Simulation summary

bare (110) face of tungsten, (cyclopentadienyl)tris(dimethylamido)hafnium adsorbed on a full inhibitor layer of isopropanol (bound by iPrOH → C3H7O* + ½ H2; 4.0 per nm²), supercell area of 1.48 nm² by transition-state theory on rev-vdW-DF2//r2SCAN+rVV10 (remark: not checked against measurements; with estimated vibrations) -> log10 of the molecular desorption rate constant in s⁻¹ at 150 °C 12.5
bare (0001) face of ruthenium, HfCl4 adsorbed on a full inhibitor layer of butanoic acid (bound by nPrCOOH → C4H7O2* + ½ H2; 6.3 per nm²), less one molecule per cell,, supercell area of 1.57 nm² by transition-state theory on optB88-vdW//r2SCAN+rVV10 (remark: not checked against measurements; with estimated vibrations) -> log10 of the molecular desorption rate constant in s⁻¹ at 150 °C 12.3
amorphous SiO2 with 4.1 OH per nm², tetrakis(ethylmethylamido)hafnium adsorbed on a full inhibitor layer of (dimethylamino)trimethylsilane (bound by SiMe3(NMe2) + H* → SiC3H9* + C2H7N; 2.8 per nm²), 1.45 nm² cell by transition-state theory on HSE06-D3(BJ)//r2SCAN+rVV10 (remark: not checked against measurements; one patch of a glass that a learned potential made; the slab has a lower form; with estimated vibrations) -> log10 of the molecular desorption rate constant in s⁻¹ at 150 °C 12.6
amorphous Ta2O5 with 4.7×10¹⁴ OH/cm², full inhibitor layer of pyridine (bound by pyridine → pyridine*), 1.27 nm² supercell, coverage of 1.6 molecules/nm² by transition-state theory on ωB97M-V//r2SCAN+rVV10 (remark: r2SCAN+rVV10 missed its lab check on layers' densities and losses; one more molecule would fit; one patch of a glass that a learned potential made; the slab has a lower form) -> log10 of the molecular desorption rate constant in s⁻¹ at 150 °C 2.3, log10 of the molecular desorption rate constant in s⁻¹ at 250 °C 5.1, log10 of the molecular desorption rate constant in s⁻¹ at 350 °C 7.0, log10 of the molecular desorption rate constant in s⁻¹ at 450 °C 8.4
amorphous Al2O3 with 7.2×10¹⁴ OH/cm², full inhibitor layer of 1,3-dimethylimidazol-2-ylidene (bound by IMe → IMe*), 1.11 nm² supercell, coverage of 0.9 molecules/nm² by transition-state theory on r2SCAN+rVV10 (remark: this method missed its lab check on layers' densities and losses; one more molecule would fit; one patch of a glass that a learned potential made; the slab has a lower form) -> log10 of the molecular desorption rate constant in s⁻¹ at 150 °C -2.8, log10 of the molecular desorption rate constant in s⁻¹ at 250 °C 1.2, log10 of the molecular desorption rate constant in s⁻¹ at 350 °C 3.9, log10 of the molecular desorption rate constant in s⁻¹ at 450 °C 5.8
Cu native-oxide surrogate, Cu2O(100) with 5.6 bridging OH per square nanometer, bis(ethylcyclopentadienyl)ruthenium adsorbed on a full inhibitor layer of ethanol (bound by EtOH + OH* → C2H5O* + H2O; 5.6 per nm²), less one molecule per cell,, supercell area of 1.43 nm² by transition-state theory on rev-vdW-DF2//r2SCAN+rVV10 (remark: not checked against measurements; with estimated vibrations) -> log10 of the molecular desorption rate constant in s⁻¹ at 150 °C 12.7
bare (110) face of molybdenum, H2O adsorbed on a full inhibitor layer of trimethoxy(propyl)silane (bound by Si(nPr)(OMe)3 → SiC5H13O2* + CH2O* + ½ H2; 2.0 per nm²), supercell area of 1.54 nm² by transition-state theory on rev-vdW-DF2//r2SCAN+rVV10 (remark: r2SCAN+rVV10 missed its lab check on layers' densities and losses) -> log10 of the molecular desorption rate constant in s⁻¹ at 150 °C 12.2
clean (100) surface of TiN, bis(ethylcyclopentadienyl)ruthenium adsorbed on a full inhibitor layer of acetylacetone (enol) (bound by Hacac → C5H7O2* + ½ H2; 3.4 per nm²), supercell area of 1.78 nm² by transition-state theory on optB88-vdW//r2SCAN+rVV10 (remark: not checked against measurements; its electronic state is in doubt; with estimated vibrations) -> log10 of the molecular desorption rate constant in s⁻¹ at 150 °C 10.3, log10 of the molecular desorption rate constant in s⁻¹ at 250 °C 11.8, log10 of the molecular desorption rate constant in s⁻¹ at 350 °C 12.8
amorphous HfO2 with 6.7×10¹⁴ OH/cm², tetrakis(ethylmethylamido)hafnium adsorbed on a full inhibitor layer of trimethoxy(propyl)silane (bound by Si(nPr)(OMe)3 + H* → SiC5H13O2* + CH4O; 2.5 per nm²), less one molecule per cell,, supercell area of 1.19 nm² by transition-state theory on rev-vdW-DF2//r2SCAN+rVV10 (remark: not checked against measurements; crowded by its periodic images; one patch of a glass that a learned potential made; with estimated vibrations) -> log10 of the molecular desorption rate constant in s⁻¹ at 150 °C 11.3
β-Si3N4(0001) with 6.0 OH and 6.0 NH per nm², HfCl4 adsorbed on a full inhibitor layer of (dimethylamino)trimethylsilane (bound by SiMe3(NMe2) + H* → SiC3H9* + C2H7N; 2.0 per nm²), 1.50 nm² cell by transition-state theory on HSE06-D3(BJ)//r2SCAN+rVV10 (remark: not checked against measurements; the slab has a lower form; with estimated vibrations) -> log10 of the molecular desorption rate constant in s⁻¹ at 150 °C 12.5
Si(100) (2×1) reconstructed surface with every dimer atom capped by one Cl, (dimethylamino)trimethylsilane adsorbed, supercell area of 1.18 nm² by transition-state theory on optB88-vdW//r2SCAN+rVV10 (remark: not checked against measurements) -> log10 of the molecular desorption rate constant in s⁻¹ at 150 °C 10.7, log10 of the molecular desorption rate constant in s⁻¹ at 250 °C 11.9, log10 of the molecular desorption rate constant in s⁻¹ at 350 °C 12.7
bare (111) face of copper, bis(ethylcyclopentadienyl)ruthenium adsorbed on a full inhibitor layer of ethanol (bound by EtOH → C2H5O* + ½ H2; 4.7 per nm²), less one molecule per cell,, supercell area of 1.48 nm² by transition-state theory on rev-vdW-DF2//r2SCAN+rVV10 (remark: not checked against measurements; with estimated vibrations) -> log10 of the molecular desorption rate constant in s⁻¹ at 150 °C 12.0